[r²SCAN] CuAu-I ordered In0.5Ga0.5As, pair made of a vacancy on the gallium sublattice and tin substituting for indium, net charge -2 e, In/Ga ordering on alternate (001) planes, unlike the near-random real alloy (remark: such values missed their lab check, which had only other elements; one k-point can split like atoms by about 0.3 eV): initial-state In 3d core-level shift ΔEB with respect to the perfect crystal for the atom at 3.5 Å from the defect centre = -0.44 eV, initial-state Ga 2p core-level shift ΔEB with respect to the perfect crystal for the atom at 3.5 Å from the defect centre = -0.49 eV, initial-state In 3d core-level shift ΔEB with respect to the perfect crystal for the atom at 3.6 Å from the defect centre = -0.47 eV, initial-state In 3d core-level binding-energy shift relative to the perfect crystal, averaged over 2 atoms 4.5 Å from the defect center = -0.54 eV, initial-state In 3d core-level binding-energy shift relative to the perfect crystal, averaged over 2 atoms 5.4 Å from the defect center = -0.55 eV, initial-state Ga 2p core-level binding-energy shift relative to the perfect crystal, averaged over 2 atoms 5.4 Å from the defect center = -0.64 eV